At the r2SCAN+rVV10 level, yttrium pyrogermanate (100) (P4_32_12) covered by palladium silicide (10-10) (P-62m) shows a shortest distance across of 1.61 Å and an interface dipole of -0.75 eV.
According to r2SCAN+rVV10, arsenic triselenide (010) (P2_1/c) covered by ruthenium dioxide (100) (P4_2/mnm) has a shortest distance across of 1.79 Å and an interface dipole of 0.59 eV.
According to r2SCAN+rVV10, InGaO3(0001) (P6_3/mmc) covered by AuSn(10-10) (P6_3/mmc) has a shortest distance across of 2.07 Å and an interface dipole of -0.16 eV.
At the r2SCAN+rVV10 level, bismuth selenide (0001) (R-3m) covered by nickel germanide (001) (Pnma) shows a shortest distance across of 2.53 Å and an interface dipole of -0.25 eV.
According to r2SCAN+rVV10, zinc orthostannate (010) (Imma) [spinel (110)] covered by lithium(110) (Im-3m) has a shortest distance across of 1.84 Å and an interface dipole of -0.83 eV.
According to r2SCAN+rVV10, P63/mmc K3Sb(10-11) on Fd-3m C(110) has a shortest distance across of 2.93 Å.
According to r2SCAN+rVV10, silver gallium selenide (110) (I-42d) covered by tantalum monoboride (010) (Cmcm) has a shortest distance across of 2.50 Å and an interface dipole of -0.52 eV.
According to r2SCAN+rVV10, SnSb2Te4(0001) (R-3m) covered by Ti3O(0001) (P-31c) has a shortest distance across of 2.67 Å and an interface dipole of 0.54 eV.